Calculated properties

beryllium-doped 4H-SiC (P6_3mc) with [Be_C] = 7.6×10²⁰ cm⁻³ (1.56% of that sublattice) (ordered neutral k-site dopants, 4 Si neighbors, undoped-host lattice (r2SCAN), site sym. 3m, w/o SOC) was studied in HSE06 on r2SCAN geometries (remark: not checked against measurements; another form is close in energy, and other methods may prefer it; the valence band edge is ill-defined), where its dopant-induced shift ΔE of the lowest-lying sublevel of the majority-spin valence-band edge equals -0.136 eV, its spectral weight of the lowest level of the split valence band edge (majority spin) equals 71 %, its shift of the second-lowest majority-spin VBM-derived level upon doping equals 0.622 eV and its majority-spin spectral weight of the second-lowest VBM sublevel equals 26 %. Mn-substituted ZnO (P63mc, Zn-site dopant fraction 6.25%, dopant concentration 2.6×10²¹ cm⁻³) (periodic charge-neutral doping, pristine r2SCAN lattice constants, SOC not included) was studied in r2SCAN meta-GGA (remark: not checked against measurements; the valence band edge is ill-defined), where its dopant-induced shift ΔE of the lowest-lying sublevel of the majority-spin valence-band edge equals -0.117 eV, its spectral weight of the lowest level of the split valence band edge (majority spin) equals 69 %, its shift of the second-lowest majority-spin VBM-derived level upon doping equals 1.129 eV and its majority-spin spectral weight of the second-lowest VBM sublevel equals 22 %. Within LAK on r2SCAN geometries, GaAs (F-43m) with F on 6.25% of the As sites (1.4×10²¹ cm⁻³) (periodic array of neutral dopants, at the undoped r2SCAN lattice, site symmetry mm2, no spin-orbit coupling) (remark: not checked against measurements; the host is distorted throughout the cell) is found to have a ΔE on doping of the lowest split VBM level of -0.285 eV, a Bloch spectral weight of the lowest level of the split VBM of 47 %, an energy shift upon doping of the second-lowest component of the split valence band maximum of 0.037 eV and a SW of the 2nd-lowest VBM sublevel of 28 %. Hf-doped GaN (P63mc, 1.39% of Ga sites substituted, 6.1×10²⁰ cm⁻³) (periodic charge-neutral doping, pristine r2SCAN lattice constants, SOC not included) was studied in r2SCAN meta-GGA (remark: not checked against measurements), where its ΔE on doping of the lowest split VBM level equals -0.376 eV, its Bloch spectral weight of the lowest level of the split VBM equals 8 %, its energy shift upon doping of the second-lowest component of the split valence band maximum equals -0.018 eV and its SW of the 2nd-lowest VBM sublevel equals 89 %. Mg-doped Ge (Fd-3m, 3.4×10²⁰ cm⁻³, 0.781 at.% substitutional Mg) (periodically repeated neutral dopants, lattice constants fixed at the undoped r2SCAN values, no SOC, L-point conduction band edge) was studied in LAK on r2SCAN geometries (remark: not checked against measurements), where its ΔE on doping of the lowest split VBM level equals -0.388 eV, its Bloch spectral weight of the lowest level of the split VBM equals 18 %, its energy shift upon doping of the second-lowest component of the split valence band maximum equals 0.154 eV and its SW of the 2nd-lowest VBM sublevel equals 80 %. Within HSE06 on r2SCAN geometries, MgZnO2 (Pmc21) with Sb replacing 12.5% of the Mg atoms, i.e. 2.6×10²¹ Sb atoms per cm³ (ordered (non-random) alloy, ordered array of neutral dopants, undoped-host r2SCAN cell, site point group Cs, SOC off) (remark: not checked against measurements; the host is distorted throughout the cell; another form is close in energy, and other methods may prefer it) is found to have a shift of the lowest minority-spin VBM-derived level upon doping of -0.228 eV, a host VBM character of the lowest VBM-derived minority-spin level of 18 %, a shift of the second-lowest minority-spin VBM-derived level upon doping of 0.036 eV and a spectral weight of the next-to-lowest minority-spin level formed by the splitting of the top of the valence band of 60 %. Within TASK on r2SCAN geometries, cubic SrTiO3 (Pm-3m) with F at 4.17% of the O positions and a dopant density of 2.1 × 10²¹ /cm³ (periodic charge-neutral doping, pristine r2SCAN lattice constants, SOC not included) (remark: not checked against measurements; forms that distort the whole host were lower) is found to have a ΔE on doping of the lowest split VBM level of -0.477 eV, a Bloch spectral weight of the lowest level of the split VBM of 14 %, an energy shift upon doping of the second-lowest component of the split valence band maximum of -0.348 eV, a SW of the 2nd-lowest VBM sublevel of 8 %, a doping-induced shift of the third-lowest level into which the valence band edge splits of -0.071 eV and a share of spectral weight in the third-lowest sublevel of the split VBM of 40 %. Within TASK on r2SCAN geometries, P-doped ZnO (P63mc, 1.39% of Zn sites substituted, 5.9×10²⁰ cm⁻³) (periodically repeated neutral impurity with 3m point symmetry, at the pure host's r2SCAN lattice constants, SOC not included) (remark: not checked against measurements) is found to have a ΔE on doping of the lowest split VBM level of -0.319 eV, a Bloch spectral weight of the lowest level of the split VBM of 19 %, an energy shift upon doping of the second-lowest component of the split valence band maximum of 0.120 eV and a SW of the 2nd-lowest VBM sublevel of 68 %. Cl-doped InP (F-43m, 6.1×10²⁰ cm⁻³, 3.12% of P sites substituted) (periodic array of neutral dopants, at the undoped r2SCAN+rVV10 lattice, site symmetry m, no spin-orbit coupling) was studied in LAK on r2SCAN geometries (remark: not checked against measurements; the host is distorted throughout the cell), where its ΔE on doping of the lowest split VBM level equals -0.203 eV, its Bloch spectral weight of the lowest level of the split VBM equals 14 %, its energy shift upon doping of the second-lowest component of the split valence band maximum equals -0.081 eV, its SW of the 2nd-lowest VBM sublevel equals 60 %, its doping-induced shift of the third-lowest level into which the valence band edge splits equals 0.211 eV and its share of spectral weight in the third-lowest sublevel of the split VBM equals 17 %. Within r2SCAN meta-GGA, cubic In2O3 (space group Ia-3) in which Se replaces 2.08% of the O atoms (9.5×10²⁰ cm⁻³) (periodic charge-neutral doping, pristine r2SCAN lattice constants, SOC not included) (remark: not checked against measurements) is found to have a ΔE on doping of the lowest split VBM level of -0.068 eV, a Bloch spectral weight of the lowest level of the split VBM of 24 %, an energy shift upon doping of the second-lowest component of the split valence band maximum of 0.004 eV and a SW of the 2nd-lowest VBM sublevel of 62 %. Within TASK on r2SCAN+rVV10 geometries, 2H-MoTe2 (P63/mmc) with As on 1% of the Te sites (2.6×10²⁰ cm⁻³) (bulk layered crystal, periodic array of neutral dopants, at the undoped r2SCAN+rVV10 lattice, no spin-orbit coupling) (remark: not checked against measurements) is found to have a shift of the lowest minority-spin VBM-derived level upon doping of -0.190 eV, a host VBM character of the lowest VBM-derived minority-spin level of 9 %, a shift of the second-lowest minority-spin VBM-derived level upon doping of 0.073 eV and a spectral weight of the next-to-lowest minority-spin level formed by the splitting of the top of the valence band of 83 %.